Simulation summary

| formula | symmetry | theory | lowest optical phonon at the zone centre (negative if imaginary) [cm⁻¹] |
|---|---|---|---|
| Co3PtNi3 | R3m | PET-OMat-S (machine-learned potential) | 51.10 |